The Si-Si pair (Si_Hf–Si_Hf) in HfO2 in #29 (charge -1, spin 1/2, about C1 symmetry, nucleus: O with 1 Si at 1.67 Å and 2 Hf at 2.05 to 2.24 Å, 1.67 Å from the atom with the most spin) was studied in PBEsol on HSE06 geometries (remark: this charge is never the stable one; the electron may be partly the host's own), where its isotropic ¹⁷O hyperfine coupling a equals -42.9 MHz, its axial ¹⁷O hyperfine coupling b (A∥ = a + 2b) equals -7.03 MHz and its net spin on the atom (in its Voronoi cell) equals 0.046 electrons.